First-principles data

OH-terminated α-cristobalite SiO₂(101) with 4.9 single Si-OH groups per nm², band of the Si-O stretch of O bonded to Hf and Si (one mode per cell) at the reacting site before the step O-Hf(C5H5)(OH)2* + H2O → O-Hf(OH)3* + CpH (earlier: HfCp(NMe2)3 binds at O-H and loses NMe2 as HNMe2, then H2O replaces the grafted group's NMe2 with OH, releasing HNMe2 (twice)), 1.6 nm² cell by rev-vdW-DF2 (remark: not checked against measurements) => IIR per cell (E ⊥ surface) 370 km/mol